* cesium lithium beryllium chloride CsLiBeCl4 [#82]: DFT-HSE06 theoretical minimum vertical gap between the valence and conduction bands 7.19 eV
* copper tantalum telluride Cu3TaTe4 [#215]: r2SCAN+rVV10 electron effective mass m* 1.00 mₑ
* cesium bismuth oxide CsBiO2 [#15]: DFT-r2SCAN theoretical VBM–CBM gap 2.73 eV
* CdHf(CN2)3 [#188]: DFT-r2SCAN ion-clamped dielectric constant 3.94, frequency of the softest optical mode at the Brillouin-zone center 25 cm^-1, highest zone-centre vibrational frequency including the LO shift 2274 cm^-1
* AlTi4N3 MAX phase: DFT-PBEsol formation energy from the elements -1.63 eV atom⁻¹
* Ni2CuAgSn4 [P-3m1]: DFT-PBEsol resistivity of a square wire of width 8 nm at 300 K 16.4 μΩ cm
* intermetallic SrPd2Bi2 [#129]: DFT-PBE formation energy from the elements -0.59 eV atom⁻¹
* yttrium technetium boride YTcB2 [#62]: PBEsol, at 300 K with vibrations mean atomic volume at T = 300 K from the PBEsol functional with lattice vibrations 12.47 A^3/atom
* zinc tungsten nitride ZnWN2 [#160]: r2SCAN+rVV10 formation energy from the elements -0.49 eV atom⁻¹
* RbHgSeBr [#20]: r2SCAN+rVV10 density 5.84 g/cm³, E_hull (compound itself excluded from the hull) 57 meV per atom, cohesive energy 2.50 eV atom⁻¹
* HfCuGeAs [P4/nmm]: DFT-PBEsol room-temperature resistivity 15.8 μΩ cm
* cubic LiZnSb: DFT-HSE06 magnetization M 0.00 Bohr magnetons per atom
* Zn2P2Se6 [C2/m]: vdW-DF3-opt2 volume per atom 22.9 A^3/atom
* antifluorite Na2S [#225]: evGW0 theoretical VBM–CBM gap 4.80 eV
* KCu10Se2 [P4/mmm]: DFT-r2SCAN lowest principal value of ρ_e-ph at 300 K from the r2SCAN functional 13.06 μΩ cm, r2SCAN electrical resistivity anisotropy ratio (max/min) 8.35, phonon contribution to the electrical resistivity at 77 K (Ziman formula) 3.61 μΩ cm, r2SCAN phonon-limited TCR at 300 K 0.35 % per K, Drude mean free time of electrons at 300 K from the r2SCAN functional 17.7 fs, r2SCAN plasma frequency 3.87 eV
* AgBrF4 [#140]: DD-r2SCANH with spin-orbit coupling theoretical VBM–CBM gap 4.52 eV
* YBr3(ClO2)2 [#13]: r2SCAN+rVV10 density 3.71 g/cm³, cohesive energy 3.10 eV atom⁻¹
* cesium zinc chloride CsZnCl3 [#38]: DFT-r2SCAN volume per atom 29.0 A^3/atom
* BaGeS3 [#14], temperature: 300: Boltzmann equation in PET-MAD, on a structure that the potential relaxed and DFT didn't mean LTC at 300 K (phonon Boltzmann equation, machine-learned force field) 0.74 W m-1 K-1, largest principal value of the lattice thermal conductivity tensor at 300 K (machine learning interatomic potential, phonon BTE) 1.16 W m-1 K-1, Boltzmann-transport lattice thermal conductivity κ_l along the poorest-conducting direction at 300 K from a machine-learned force field 0.49 W m-1 K-1, highest-to-lowest directional ratio of lattice thermal conductivity κ_l at 300 K obtained by solving the BTE with a machine learning potential (MLP) 2.37, directionally averaged lattice thermal conductivity κ_L of the isotopically pure crystal at 300 K from the phonon BTE with an ML potential 0.75 W m-1 K-1, phonon ⟨Γ/ω⟩ at 300 K (MLIP, BTE) 4.6 %
* potassium barium copper arsenide KBaCu2As2 [#164]: DFT-r2SCAN density 5.03 g/cm³, E_hull (compound itself excluded from the hull) 23 meV per atom, cohesive energy 3.36 eV atom⁻¹, electronic density of states at the Fermi level N(E_F) 0.23 per eV per atom
* TlGa(SO4)2 [#147]: DFT-HSE06 theoretical VBM–CBM gap 6.16 eV
* TlInCl2 [Pmmn]: DFT-HSE06 theoretical minimum vertical gap between the valence and conduction bands 2.38 eV
* sodium mercury phosphide Na4HgP2 [#166]: r2SCAN+rVV10 theoretical E_P at the smallest direct gap 0.00 eV
* intermetallic PtInGa [#216]: DFT-r2SCAN theoretical VBM–CBM gap 0.00 eV
* potassium thallium chloride K2TlCl3 [#123]: DD-RSH-CAM with spin-orbit coupling theoretical VBM–CBM gap 5.46 eV
* chalcopyrite AgAlTe2: r2SCAN+rVV10 hole effective mass in the heaviest direction 0.70 mₑ, splitting between the top two valence bands at the VBM 0.20 eV, smallest vertical gap to the next band up among states near the conduction band edge 0.41 eV, minimum energy spacing between the highest and second-highest valence bands near the band edge 0.12 eV, abs(E_c↑ − E_c↓) 0.00 eV, absolute VBM offset between spin channels 0.00 eV
* intermetallic TiTa4W [#123]: r2SCAN+rVV10 density 15.19 g/cm³, cohesive energy 7.76 eV atom⁻¹, electronic density of states at the Fermi level N(E_F) 0.974 per eV per atom
* lithium nickel osmium hydride Li2NiOsH6 [#225]: DFT-r2SCAN magnetization M 0.00 Bohr magnetons per atom
* iridium palladium platinum phosphide IrPd6Pt9P2 [#12]: DFT-r2SCAN magnetization M 0.00 Bohr magnetons per atom
* NaAl(CN2)2 [#12]: r2SCAN, of the electrons alone birefringence Δn 0.546, refractive index n 1.777
* YHSe [#187]: AMSET (r2SCAN's bands fitted to HSE06's, with spin-orbit coupling) hole mobility at 300 K (AMSET) 230 cm²/Vs, AMSET power factor S²σ at optimal hole doping at 300 K 8.2 μW/(cm K²), thermoelectric power from AMSET for 10¹⁹ holes/cm³ at 300 K 151 μV/K, σ (p = 10¹⁹ cm⁻³, 300 K, AMSET) 338 S/cm, dimensionless figure of merit at 300 K, optimized over hole concentration, for an assumed phonon thermal conductivity 0.19, second-best-axis μ_p at 300 K computed with AMSET 315 cm²/Vs
* Ca3NS [#156]: DFT-r2SCAN formation energy from the elements -1.38 eV atom⁻¹